Calculated properties

formula; space group; theory; result
Cu6 Y1 Zr2; P6/mmm; r2SCAN; "nearest neighbours (Cu–Cu) 2.40 Å; nearest neighbours (Zr–Cu) 2.88 Å; nearest neighbours (Y–Cu) 2.91 Å"
Ga2 Ir1 Mn2 Ni3; P-4m2; r2SCAN; "nearest neighbours (Mn–Ni) 2.50 Å; nearest neighbours (Ni–Ga) 2.51 Å; nearest neighbours (Ir–Ga) 2.57 Å"
Sc3RuAl3Ge2; P-62m; r2SCAN; "nearest neighbours (Ru–Al) 2.57 Å; nearest neighbours (Al–Ge) 2.61 Å; nearest neighbours (Sc–Ru) 2.79 Å"
Ca1 P2; P2_1/c; r2SCAN; "nearest neighbours (P–P) 2.20 Å; nearest neighbours (Ca–P) 2.85 Å"
B4 Ce1 Os4; P4_2/n; r2SCAN; "nearest neighbours (B–B) 1.78 Å; nearest neighbours (Os–B) 2.12 Å; nearest neighbours (Ce–B) 2.91 Å"
YbFeF6; R-3; r²SCAN+U; "nearest neighbours (Fe–F) 1.94 Å; nearest neighbours (Yb–F) 2.14 Å"
Zr2Rh3Si4; Cmce; r2SCAN; "nearest neighbours (Rh–Si) 2.38 Å; nearest neighbours (Zr–Si) 2.83 Å"
P1 Sc2 Te1; R3m; r2SCAN; "nearest neighbours (Sc–P) 2.61 Å; nearest neighbours (Sc–Te) 2.98 Å"
F6 Na1 Rb1 Ti1; P312; r2SCAN; "nearest neighbours (Ti–F) 1.88 Å; nearest neighbours (Na–F) 2.28 Å; nearest neighbours (Rb–F) 2.82 Å"
Ag5 In2; Cccm; r2SCAN; "nearest neighbours (Ag–Ag) 2.86 Å; nearest neighbours (Ag–In) 2.87 Å"
colusite-type Cu13TiSb3S16; -; r2SCAN; "nearest neighbours (Cu–S) 2.28 Å; nearest neighbours (Ti–S) 2.29 Å; nearest neighbours (Sb–S) 2.43 Å"
Pd4 Sn1 Y3; Pm; r2SCAN; "nearest neighbours (Y–Pd) 2.80 Å; nearest neighbours (Pd–Sn) 2.81 Å; nearest neighbours (Pd–Pd) 2.85 Å"
KCuCrSe3; P21/m; r2SCAN; "nearest neighbours (Cu–Se) 2.37 Å; nearest neighbours (Cr–Se) 2.53 Å; nearest neighbours (K–Se) 3.30 Å"
Al1 Ca3 Mg2; Cmmm; r2SCAN; "nearest neighbours (Ca–Al) 3.22 Å; nearest neighbours (Ca–Mg) 3.31 Å"
Cs1 F6 Pu1 Rb2; P2_1/c; r²SCAN+U; "nearest neighbours (Pu–F) 2.28 Å; nearest neighbours (Rb–F) 2.77 Å; nearest neighbours (Cs–F) 2.86 Å"
Ag2GaGeSe4; I-4; r²SCAN+rVV10; "nearest neighbours (Ga–Se) 2.42 Å; nearest neighbours (Ge–Se) 2.54 Å; nearest neighbours (Ag–Se) 2.62 Å"
Ge1 Zn2 Zr1; P4/mmm; r2SCAN; "nearest neighbours (Zn–Zn) 2.80 Å; nearest neighbours (Zr–Ge) 2.80 Å"
Ag1 Ca2 Zn5; Cmcm; r2SCAN; "nearest neighbours (Zn–Zn) 2.51 Å; nearest neighbours (Ag–Zn) 2.61 Å; nearest neighbours (Ca–Zn) 3.10 Å"
Pd9 Sb1 Sc2; P4/mmm; r2SCAN; "nearest neighbours (Sc–Pd) 2.78 Å; nearest neighbours (Pd–Pd) 2.80 Å; nearest neighbours (Pd–Sb) 2.82 Å"
SrBiCuTe3; P21/m; r²SCAN+rVV10; "nearest neighbours (Cu–Te) 2.60 Å; nearest neighbours (Bi–Te) 3.10 Å; nearest neighbours (Sr–Te) 3.33 Å"
thallium monosulfide (TlS); R-3m; r²SCAN+rVV10; nearest neighbours (Tl–S) 2.74 Å
Ba1 Ca2 Se4 Zn1; Cmcm; r²SCAN+rVV10; "nearest neighbours (Zn–Se) 2.41 Å; nearest neighbours (Ca–Se) 2.89 Å; nearest neighbours (Ba–Se) 3.28 Å"
Ga3 Ni4 Sr2; Cmce; r2SCAN; "nearest neighbours (Ni–Ga) 2.40 Å; nearest neighbours (Sr–Ni) 2.82 Å"
Cr1 P1 Pt5; P4/mmm; r2SCAN; "nearest neighbours (Pt–P) 2.43 Å; nearest neighbours (Cr–Pt) 2.76 Å"
Ag2 Mg6 Sr1; P4/mmm; r2SCAN; "nearest neighbours (Ag–Ag) 2.77 Å; nearest neighbours (Mg–Ag) 2.80 Å; nearest neighbours (Mg–Mg) 3.17 Å; nearest neighbours (Sr–Ag) 3.48 Å"
Ag15 Al1 Mg4; P4/mmm; r2SCAN; "nearest neighbours (Ag–Ag) 2.85 Å; nearest neighbours (Ag–Al) 2.85 Å; nearest neighbours (Mg–Ag) 2.90 Å"
Au1 C1 Ge1 Sc4; Cmcm; r2SCAN; "nearest neighbours (Sc–C) 2.22 Å; nearest neighbours (Sc–Au) 2.67 Å; nearest neighbours (Sc–Ge) 2.76 Å"
Cu2 Fe1 Pt8; C2/m; r2SCAN; "nearest neighbours (Pt–Cu) 2.66 Å; nearest neighbours (Fe–Pt) 2.69 Å; nearest neighbours (Pt–Pt) 2.69 Å"
Li3 Pm2 Pr1 Te6; C2/m; r²SCAN+rVV10; "nearest neighbours (Li–Te) 3.04 Å; nearest neighbours (Pm–Te) 3.14 Å; nearest neighbours (Pr–Te) 3.18 Å"
Ag9 Ca2 Y1; R-3m; r2SCAN; "nearest neighbours (Ag–Ag) 2.78 Å; nearest neighbours (Ca–Ag) 3.22 Å; nearest neighbours (Y–Ag) 3.23 Å"
Ca2Au7Al12; P-3; r2SCAN; "nearest neighbours (Au–Al) 2.60 Å; nearest neighbours (Ca–Au) 3.20 Å"
Bi2 Ga2 Sr1; P2/m; r²SCAN+rVV10; "nearest neighbours (Ga–Ga) 2.42 Å; nearest neighbours (Ga–Bi) 2.77 Å; nearest neighbours (Sr–Bi) 3.36 Å"